First-principles data

Crystal & Symmetry & System & Method & Mean in-plane stress, positive in tension [GPa] \\
\hline
Sb2Te3 (antimony telluride) & R-3m & (0001)-plane biaxial strain: -3% & DFT-LDA & -2.362 \\
rock-salt germanium telluride & - & (001)-plane biaxial strain: +3% & DFT (PBE) & 3.568 \\